Computed values

At the r2SCAN+rVV10 level, Ge DB with Ge_2O backbonding near the Al2O3/Ge(001) interface (0.3 Å into the Ge from interface 2, the lower (001) face of Ge against Al2O3, total charge 0, reaction: Ge-H + H′2 → Ge-H′ + HH′) (remark: one path at one site in one model; not checked against measurements) shows an initial-state energy E_IS referenced to the isolated neutral passivated dangling bond and H2(g) of 0.18 eV and a product-state energy referenced to the isolated neutral passivated defect and gaseous H2 of 0.18 eV.
At the r2SCAN level, a Si dangling bond (backed by two Si and one O) near the interface of HfSiO4 on Si(001) (0.6 Å into the Si from interface 2, the lower (001) face of Si against HfSiO4, total charge 0, reaction: Si-H + H′2 → Si-H′ + HH′) (remark: one path at one site in one model; the same calculation in HSE06 missed its lab check) shows an initial-state energy E_IS referenced to the isolated neutral passivated dangling bond and H2(g) of 0.15 eV, an energy of the transition state with respect to a lone neutral passivated site and a free H2 molecule of 2.19 eV and a product-state energy referenced to the isolated neutral passivated defect and gaseous H2 of 0.14 eV.